At the DFT-r2SCAN level, Ca at the Σ9 symmetric tilt boundary with GB plane (114) and tilt axis [1-10] in bcc Mo (substitutional at the most open Mo site, one solute per 0.84 nm²) (remark: this method missed its lab check) shows a segregation energy from a substitutional site in bulk Mo (negative if bound) of -2.55 eV.